Simulation summary

compound & symmetry & theory & result \\
\hline
vanthoffite (Na$_{6}$Mg(SO$_{4}$)$_{4}$) & - & r2SCAN meta-GGA & main component V$_{zz}$ of the EFG tensor at Mg 0.87 ×10²¹ V/m²; EFG asymmetry (Mg) 0.69; Mg quadrupolar coupling magnitude 4.18 MHz; highest-frequency Mg NQR line 1.16 MHz \\
Zr$_{2}$Ni$_{2}$Cu & P4/mbm & r2SCAN meta-GGA & Zr 4d projected DOS at the Fermi level (states/eV per Zr atom) 0.96; Ni 3d projected DOS at the Fermi level (states/eV per Ni atom) 0.32; Cu 3d projected DOS at the Fermi level (states/eV per Cu atom) 0.12 \\
Li$_{2}$PdO$_{3}$ & C2/m & r2SCAN meta-GGA & Pd 4d PDOS per atom integrated over occupied states 7.9; Pd 4d-band center vs. VBM (occupied states) -3.71 eV; O 2p PDOS per atom integrated over occupied states 5.0; O 2p-band center vs. VBM (occupied states) -2.76 eV \\
AgGa$_{2}$Al$_{6}$ & C2/c & r2SCAN meta-GGA & ε′(633 nm) -42; imaginary dielectric function ε$_{2}$(633 nm) 33 \\
Na$_{2}$Mn(NH$_{2}$)$_{4}$ & P2$_{1}$/c & r2SCAN meta-GGA & ΔE$_{f}$ -0.40 eV/atom \\
Y$_{3}$RhGa$_{3}$Sn$_{2}$ & P$\bar{6}$2m & r2SCAN meta-GGA & average atomic basin volume of yttrium from Bader analysis 16.6 Å³; average atomic basin volume of rhodium from Bader analysis 22.8 Å³; average atomic basin volume of gallium from Bader analysis 19.5 Å³; average atomic basin volume of tin from Bader analysis 32.5 Å³ \\
ScZrRuGa & P4mm & r2SCAN meta-GGA & V/N 17.8 Å3/atom \\
LaMgNiSn$_{2}$ & P4/nmm & r2SCAN meta-GGA & ΔE$_{f}$ -0.63 eV/atom \\